DFT results

NaZn(BH₄)₃ in P2₁/c, no. 14; DFT (r2SCAN); unsigned quadrupole coupling constant (QCC) of Zn: 21.1 MHz; frequency of the uppermost Zn NQR line: 6.19 MHz
NbCoIrGa in I-4m2, no. 119; DFT (r2SCAN); electronic density of states N(E_F) with SO coupling: 0.24 per eV per atom
PtAg₆Au₅ in C2/m, no. 12; DFT (r2SCAN); unscreened plasma frequency: 7.03 eV; v_F,rms: 11.2 ×10⁵ m/s; electrical resistivity times electron MFP: 11.5 ×10⁻¹⁶ Ω m²; minimum unscreened plasma frequency: 6.61 eV; highest plasma frequency ω_p in any direction: 7.70 eV; ρλ product along the best axis: 9.77 ×10⁻¹⁶ Ω m²
CsPuSn2Br8 in P-1; r2SCAN+rVV10; valence-band separation E_v1 − E_v2 within the VBM spin channel: 0.11 eV; magnitude of the VBM offset between spin channels: 0.82 eV